Simulation summary

Crystal & Case & Method & Remark & Transition level above valence band (+2/+1) [eV] & Pressure coefficient of the transition level's height above the valence band (+2/+1) [meV/GPa] & Pressure coefficient of the transition level's depth below the conduction band (+2/+1) [meV/GPa] \\
\hline
elemental silicon (Si) & Y interstitial, in its lowest form at each charge & DD-r²SCAN & the spin is unsure & 0.54 & -15 & -2 \\